Calculated properties

Task: estimate the r2SCAN result for the (10-10) surface of Mn3WO6 (R-3).
Answer: E_surf 1.07 J m⁻²